First-principles data

Calculations on a 2D form of S1 Sb8 Se6 Te5 with HSE06 (remark: doubtful: it includes the strain energy of another functional's geometry) yield a ΔE_mix vs. isostructural 2D Sb4Se3Te3 and 2D Sb4Se3S3 of 2.170 meV per atom.